First-principles data

TiSnSb [Fddd, no. 70], r2SCAN structure, axes a < b < c by r²SCAN => ballistic conductance per area (across the (111) plane) 0.369 ×10¹⁵ S/m²
Ge [Fd-3m, no. 227], in biaxial tension in (110), equal strains in the plane, free along its normal by r²SCAN => volume change (at 12% biaxial strain) 21.3 %, volume change (at 14% biaxial strain) 25.2 %, volume change (at 16% biaxial strain) 28.4 %, volume change (at 18% biaxial strain) 31.1 %
Mo(110)-(2×1)-O (θ = 1/2, 3-fold hollow sites), O atom (bonded to H and C, and to 2 Mo of the surface) of intact adsorbed BuOH, coverage 0.89 per nm² by PBEsol ΔSCF on r2SCAN+rVV10 geometries (remark: its lab check passed, but had no case like this) => core-level O 1s binding energy (from the Fermi level, calibrated to one measured line) 533.63 eV
amorphous Si3N4 with 4.3 NH2 and 4.3 NH per nm², reaction N-H* + MoCl5 → N-MoCl4* + HCl at a full inhibitor layer of CF3C2H4SH (bound by CF3C2H4SH + NH2* → C3H4SF3* + NH3; 3.4 per nm²), 1.16 nm² cell, gas at 10 Pa by transition-state theory on r2SCAN+rVV10 (remark: not checked against measurements; from a constrained structure, not a true saddle; its edge-sharing tetrahedra may be unusually reactive; one patch of a glass that a learned potential made; the separated products may be too high; the slab has a lower form; with estimated vibrations) => log10 of the net rate per site in s⁻¹, ignoring competing reactions (250 °C) -9.3, log10 of the net rate per site in s⁻¹, ignoring competing reactions (400 °C) -7.7, log10 of the net rate per site in s⁻¹, ignoring competing reactions (550 °C) -6.6
the aqueous cleavage of the Si-O bond of Si(OSiH3)2(NH2)-OSiH3 (a cluster model of silicon oxynitride) by F⁻, 3 further explicit waters, etchant at 1 mol/L, associative path by ωB97M-V/SMD//B3LYP-D4 (remark: this method missed its lab check) => Gibbs energy barrier at 25 °C (largest rise from the reactants or any minimum reached first) 71.8 kJ/mol, log10 of the Eyring rate per bond in s⁻¹ (25 °C, 1 mol/L of etchant) 0.2, log10 of the second-order Eyring rate constant per bond in L mol⁻¹ s⁻¹ (25 °C, dilute limit) 0.2
Si(NH2)3(NHSiH3) + H2SO4 reaction leading to SiH3(NH2) + Si(NH2)3(OS(O)2(OH)) in an aqueous medium, undissociated molecules at 1 mol/L in pure water, no explicit solvent by ωB97M-V/SMD//B3LYP-D4 (remark: checked against only a few measurements) => Gibbs energy of reaction at 25 °C -118.3 kJ/mol, electronic energy of reaction -123.7 kJ/mol
Mg/Zr co-substituted wurtzite AlN with cation-site fractions of 16.7% Mg and 16.7% Zr, (0001) film at 0% biaxial strain, one quasi-random Al32Mg8Zr8N48 cell by r2SCAN+rVV10 => effective coordination number of Al 3.9, mean bond length of Al 1.903 Å, effective coordination number of Mg 3.9, mean bond length of Mg 2.063 Å, effective coordination number of Zr 4.0, mean bond length of Zr 2.063 Å
MFM capacitor at 0 V (ferroelectric: tetragonal P4mm PbTiO3 (001), both electrodes: Pt (001)), 17 cation planes thick, ending in TiO2, at -3% biaxial strain, fcc Pt strained to fit the film, abrupt single-domain model by RPBE on r2SCAN+rVV10 geometries (remark: not checked against measurements) => out-of-plane electric field in the film (negative if it opposes the polarization) 0.6 MV/cm